- magnesium aluminum oxide spinel, r2SCAN-optimized structure: G₀W₀@r2SCAN calculated band gap 8.7 eV